Simulation summary

Rb2BiInS4 [P2/c] by r2SCAN+rVV10 -> density 4.83 g/cm³, energy above competing phases 37 meV/atom, cohesive energy 3.41 eV/atom
NaBeB3O6 [C2221], temperature: 900, phases: crystal by r²SCAN -> volume of the crystal at 900 K, by ab initio dynamics 10.78 Å³ per atom
triclinic potassium copper aluminum telluride K$_{2}$CuAl$_{13}$Te$_{20}$ [P1] by r2SCAN+rVV10 -> formation energy -0.59 eV/atom
monoclinic calcium zinc germanide Ca$_{3}$ZnGe$_{3}$ [C2/m] by r²SCAN -> density 4.19 g/cm³, energy above competing phases 29 meV/atom, cohesive energy 3.44 eV/atom, states at Fermi level 0.21 per eV per atom
tetragonal titanium arsenide TiAs$_{2}$ [I4/mcm] by r²SCAN -> shear modulus 47 GPa, Young's modulus 125 GPa
monoclinic Li$_{2}$Si$_{4}$O$_{9}$ [C2/c] by r²SCAN -> bulk modulus 65 GPa
CsSi13P3 [Pmmn] by r2SCAN+rVV10, with faces that a learned potential relaxed and DFT didn't -> formation energy of a 5 nm particle, from slabs that a learned potential relaxed and DFT didn't 0.013 eV per atom
orthorhombic RhPd$_{2}$Au$_{3}$Be$_{4}$ intermetallic [Amm2], (001) face by RPBE -> adsorption energy of H by RPBE -0.14 eV
tetragonal CuMgZnAlS$_{4}$ [I$\bar{4}$], (100) face by r²SCAN -> surface energy 0.92 J/m2
Ti7W2C6Sb2 [C2/m] by GGA-PBEsol -> net magnetic moment 0.00 μB/atom
LuBi11W4Te4O42 [P1] by r2SCAN+U -> formation energy -1.71 eV/atom
hexagonal nickel platinum antimonide NiPt$_{2}$Sb$_{3}$ [P6$_{3}$/mmc] by r²SCAN -> shear modulus 39 GPa, Young's modulus 105 GPa
orthorhombic La$_{2}$Ti$_{3}$O$_{7}$Se$_{2}$ [Cmc2$_{1}$] by HSE -> net magnetic moment 0.00 μB/atom
Zr3B2N2 [P63/mmc] by r²SCAN -> density 6.78 g/cm³, energy above competing phases 15 meV/atom, cohesive energy 7.13 eV/atom, states at Fermi level 0.16 per eV per atom
orthorhombic HfTa intermetallic [Cmmm], (111) face by r²SCAN -> work function 4.35 eV
rhombohedral hafnium niobium carbide HfNbC$_{2}$ [R$\bar{3}$m] by GGA-PBEsol -> volume 11.6 Å³/atom
hexagonal lanthanum protactinium zinc silicide La$_{17}$PaZn$_{18}$Si$_{18}$ [P$\bar{6}$2m] by r²SCAN -> largest atomic moment 0.75 μB, magnetisation 0.00 T, size of the spin polarisation at Fermi level 0.00 %, lead of parallel spins over the best other order -18 meV per magnetic atom
monoclinic lead zirconium titanium oxide Pb$_{4}$Zr$_{3}$TiO$_{12}$ [Pm] by r²SCAN -> density 7.84 g/cm³, energy above competing phases 31 meV/atom, cohesive energy 6.02 eV/atom
tetragonal calcium neodymium aluminum oxide CaNd$_{2}$Al$_{2}$O$_{7}$ [I4/mmm] by HSE06 with spin-orbit coupling where it matters, over all directions (remark: without spin-orbit coupling) -> mean electron effective mass 0.60 m_e
trigonal Sc$_{3}$Hf$_{9}$AsTe$_{23}$ [P31m], (0001) face by r²SCAN -> surface energy 0.06 J/m2
Al8O7Cl8 [P21/m] by r2SCAN+rVV10 -> bulk modulus 50 GPa
Y2Ir6Ga9 [P6/mmm] by r²SCAN -> density 10.69 g/cm³, energy above competing phases 186 meV/atom, cohesive energy 5.01 eV/atom, states at Fermi level 0.62 per eV per atom
TaW5TcO21 [P21], no spin by r²SCAN -> calculated least direct gap 0.90 eV
monoclinic lithium lead oxide Li$_{2}$PbO$_{2}$ [C2/c] by r²SCAN -> volume 12.0 Å³/atom
hexagonal cesium hafnium nitride CsHf$_{2}$N$_{3}$ [P6$_{3}$/mmc] by r²SCAN -> bulk modulus 140 GPa
Ba2DySbO6 [Fm-3m] by r²SCAN (remark: 4f moments left out) -> net magnetic moment 0.00 μB/atom
monoclinic thorium nitride ThN$_{2}$ [C2/c] by r²SCAN -> density 10.05 g/cm³, energy above competing phases 146 meV/atom, cohesive energy 6.46 eV/atom
monoclinic magnesium zinc sulfide Mg$_{4}$ZnS$_{5}$ [P2$_{1}$] by r²SCAN -> electrons' distance to the next band at their edge 1.05 eV, holes' least distance to the next band, among the states near their edge 0.00 eV, hole mass in the lightest direction 0.78 mₑ, hole mass in the heaviest direction 2.94 mₑ, distance from the holes' edge to the other spin's 0.00 eV, holes' distance to the next band at their edge 0.06 eV
BaB4N5H [Pnma] by GGA-PBEsol -> formation energy -1.15 eV/atom
tetragonal TaAgAu intermetallic [P4/nmm] by r²SCAN (remark: the magnetic order is undecided) -> net magnetic moment 0.16 μB/atom
tetragonal GdBi$_{31}$O$_{16}$Se$_{32}$ [P4mm] by r2SCAN+rVV10 -> bulk modulus 65 GPa
tetragonal V$_{2}$WRe$_{4}$Al intermetallic [I4/mmm], (114) face by r²SCAN -> work function 4.93 eV